- T-phase (P42/nmc) ZrO$_2$ (110) film with 4 layers of metal ions and vacuum on both sides, indexed on a 3.6 × 3.6 × 5.2 Å cell, with 2 × (O replaced by 2 F) on each face per 26 Å² cell: one-shot HSE06 on r²SCAN+rVV10 orbitals and geometries (remark: not checked against measurements; the film left that phase as it relaxed, and what it became depends on the search) surface excess energy per unit area, averaged over the top and bottom surfaces and referenced to the crystal and free HF and H$_2$O at 0 K -1.552 J/m^2, ΔE vs. bulk m-phase (P21/c) and free HF and H$_2$O at 0 K -544.2 meV per cation
- T-phase (P42/nmc) Hf$_{0.5}$Zr$_{0.5}$O$_2$ (112) film with 7 layers of metal ions and vacuum on both sides, indexed on a 3.6 × 3.6 × 5.2 Å cell, Hf and Zr in alternate planes, bare: HSE06 on r²SCAN+rVV10 geometries (remark: not checked against measurements; the film left that phase as it relaxed, and what it became depends on the search) surface excess energy per unit area relative to the parent crystal, averaged over both sides 1.479 J/m^2, excess energy over the monoclinic bulk crystal (space group P21/c) 608.3 meV per cation, absolute electrostatic potential energy difference between the vacuum regions on either side of the slab 0.01 eV
- a free-standing (111) film of 5 cation layers cut from polar orthorhombic (Pca21) HfO2, polar axis c, with 1 H2O taken up on each face per 45 Å² cell: LDA on r²SCAN+rVV10 geometries (remark: not checked against measurements; includes the effect of the field from its faces' net charge) slab energy in excess of the bulk crystal and free H$_2$O at 0 K, divided by the total area of both surfaces 0.936 J/m^2, E$_{rel}$ w.r.t. monoclinic P21/c bulk and H$_2$O(g) at 0 K 311.1 meV per cation